First-principles data

Within DD-PBE0 on HSE06 geometries, a N–B defect pair (N<sub>O</sub>–B<sub>Mg</sub>) in magnesia (Fm-3m) (charge -1, spin 1/2, about Cs symmetry, nucleus: Mg with 5 O at 2.02 to 2.15 Å, 1 N at 2.09 Å and 1 B at 2.38 Å, 2.38 Å from the atom with the most spin) (remark: this charge is never the stable one) is found to have a quadrupole coupling eQVzz/h of ²⁵Mg of -7.54 MHz and a net spin on the atom (in its Voronoi cell) of 0.009 electrons. Within PBE0-D3(BJ)/SMD//B3LYP-D4, the aqueous cleavage of the Si-Si bond of SiH2-SiH2 in the ring SiH2(SiH2)5 (a cluster model of amorphous silicon) by HF (associative pathway, 3 additional explicit waters, etchant concentration 1 mol/L) (remark: this method missed its lab check) is found to have a Gibbs energy barrier at 25 °C (largest rise from the reactants or any minimum reached first) of 106.2 kJ/mol and a log10 of the Eyring rate per bond in s⁻¹ (25 °C, 1 mol/L of etchant) of -5.8. Within rev-vdW-DF2, an ordered monolayer of the carboxylic acid C3H6O2 (R-COOH → RCOO* + ½ H2, R = ethyl) on clean Ag(111) single-crystal surface (molecules packed at 3.97 per nm², 2 to a cell) is found to have a mean number of bonds to the surface of 3 per molecule and a mean bond length from the molecule's O to the surface's Ag of 2.36 Å. Within ωB97M-V/SMD//B3LYP-D4, the aqueous oxidation of the Ge-H bond of Ge(SiH3)3-H (a cluster model of SiGe) by H2O2 with HF (3 further explicit waters, etchant at 1 mol/L, its parts already together, one-step oxidation) (remark: this method missed its lab check; B3LYP-D4 and ωB97M-V disagree, so the saddle may be misplaced; probably too high, as this functional overestimates saddles with a long O-O bond; ωB97M-V's barriers for Ge and SiGe are far above those from measured etch rates) is found to have a Gibbs energy barrier at 25 °C (largest rise from the reactants or any minimum reached first) of 146.5 kJ/mol and a log10 of the Eyring rate per bond in s⁻¹ (25 °C, 1 mol/L of preassociated etchant) of -12.9. An interstitial N atom (N<sub>i</sub>) in 3C-silicon carbide (N↑ − N↓ equivalent to 0 μB at q = +1 and 1 μB at q = 0) was studied in HSE06 (remark: the spin is unsure; such barriers missed their lab check, and real ones can be far lower), where its classical capture barrier from the configuration-coordinate curves (electron capture at charge +1) equals 0.16 eV, its Marcus capture barrier (electron capture at charge +1) equals 0.22 eV, its classical capture barrier from the configuration-coordinate curves (hole capture at charge 0) equals 0.41 eV and its Marcus capture barrier (hole capture at charge 0) equals 0.22 eV. interstitial hydrogen in amorphous tin zinc oxide (Sn:Zn = 1:1) (average over samples) was studied in HISS + transition-state theory with r²SCAN prefactors (remark: a learned potential made the glass; the activation energy is too high, to judge by measurements on In-Ga-Zn oxides), where its log10 of the defect's diffusivity in cm²/s (charge +1, at 100 °C) equals -18.7, its log10 of the defect's diffusivity in cm²/s (charge +1, at 200 °C) equals -15.0, its log10 of the defect's diffusivity in cm²/s (charge +1, at 300 °C) equals -12.6 and its log10 of the defect's diffusivity in cm²/s (charge +1, at 400 °C) equals -11.0. Within r2SCAN, an O atom (neighbours Ga at 1.88 Å (which has 3 O), Zn at 1.95 Å (4 O), Zn at 2.01 Å (4 O), Zn at 2.17 Å (4 O); 3.53 Å from the defect) at an O vacancy holding one H (charge 0; as H on metal; the missing O was bonded to 2 Ga and 1 Zn; nearest metals Zn at 1.6 Å, Ga at 1.9 Å, Ga at 2.1 Å, Zn at 3.1 Å and Zn at 3.5 Å) in amorphous Ga-Zn mixed oxide with a molar Ga-to-Zn ratio of 1:2 (remark: not checked against measurements; a learned potential made the glass; this form is never the stable one in HSE06) is found to have an isotropic ¹⁷O hyperfine coupling of -56.1 MHz, a principal ¹⁷O hyperfine value (smallest in size) of -40.9 MHz, a principal ¹⁷O hyperfine value (middle in size) of -41.1 MHz and a principal ¹⁷O hyperfine value (largest in size) of -86.5 MHz. Within HSE06, an O–Al defect pair (O<sub>i</sub>–Al<sub>La</sub>) in hexagonal lanthanum(III) oxide (charge +1, spin 1/2, about C1 symmetry, nucleus: Al with 4 O at 1.80 to 1.84 Å, part of the defect, 2.33 Å from the atom with the most spin) (remark: the isotropic part lacks core polarization) is found to have a principal ²⁷Al hyperfine value (smallest in size) of -9.80 MHz, a principal ²⁷Al hyperfine value (middle in size) of -11.1 MHz and a principal ²⁷Al hyperfine value (largest in size) of -11.5 MHz. In experiments on Pd2Si (P-62m), a = 6.496 Å (Fe2P type (C22), Pd-rich limit). Within PBEsol, palladium silicide (P-62m) (Fe<sub>2</sub>P-type) is found to have a lattice constant a of 6.469 Å and a lattice constant c of 3.449 Å. An ordered monolayer of the amine C12H27N (R-NH2 → RNH2*, R = dodecyl) on bare tetragonal W2N(001), of the β-Mo2N type (3.64 molecules per nm², 2 per cell) was studied in rev-vdW-DF2 (remark: not checked against measurements; the uncoated surface has a lower, rebuilt form), where its reaction energy per molecule (from the uncoated surface and the gas, negative if favourable) equals -2.33 eV and its reaction energy per area (from the uncoated surface and the gas, negative if favourable) equals -8.5 eV/nm². Within HISS, an N dangling bond (backed by two Ga and one Al) near the interface of Si3N4 on the polar faces of Al0.25Ga0.75N (1.0 Å into the Al0.25Ga0.75N from interface 2, the N face, (000-1), of Al0.25Ga0.75N against Si3N4) (remark: one site in one model; a metastable level in HSE06; the defect moves or rebonds away from this site; a nearby site is lower; a lower state of another sort isn't counted; involves a charge at which the stack's own anions bond to each other; the same calculation in HSE06 failed its lab check on Si and SiC) is found to have a transition level above valence band of Al0.25Ga0.75N (+1/0) of 2.33 eV. Mo(CH<sub>2</sub>CHCHCH<sub>2</sub>)<sub>3</sub>* dissociation to Mo(CH<sub>2</sub>CHCHCH<sub>2</sub>)<sub>2</sub>(CH<sub>2</sub>CHCCH<sub>2</sub>)* + H* on NH/Mo(110) with 9.1 NH species/nm² (1.75 nm² surface supercell) was studied in harmonic transition-state theory on RPBE//rev-vdW-DF2 (remark: an adsorbed state may be short-lived; the layer has a lower arrangement that the search missed; may be too fast, as any rise to the separated fragments isn't counted; the reactant is unbound in this method, so this means little), where its log10 of the forward rate constant in s⁻¹ (200 °C) equals 6.0, its log10 of the forward rate constant in s⁻¹ (300 °C) equals 7.2 and its log10 of the forward rate constant in s⁻¹ (400 °C) equals 8.1.